Calculated properties

rhombohedral LaYAlScO6 in R3; MACE-MPA-0 (machine-learned potential); min. optical phonon freq. at Γ (imag. as negative): 115.2 cm^-1
rhombohedral ScTiC2 in R-3m; GGA-PBEsol; lattice parameter a: 3.136 Å; c-axis length: 15.57 Å; theoretical density: 4.387 g/cm³; mean NN distance: 2.198 Å